{"formula": "HfTi2IrSi4", "sg": "Pm", "case": "-1.5% biaxial strain in the (001) plane", "xc": "LAK", "density of states within about 0.2 eV of the Fermi level [states/eV per atom]": 0.443}